First-principles data

Compound	Space group	Case	Theory	Remark	Isotropic ⁷⁵As hyperfine coupling a [MHz]	Axial ⁷⁵As hyperfine coupling b (A∥ = a + 2b) [MHz]
zinc-blende GaAs	F-43m	Pd on Ga's site, charge 0, spin 3/2, about Td symmetry, nucleus: As with 4 Ga at 2.45 to 2.46 Å, 10.12 Å from the atom with the most spin, mean of 12 alike	DFT-HSE06	the ground state is unsure; the isotropic part lacks core polarization; in a test radical the isotropic part was over 25% off the all-electron value	3.29	0.76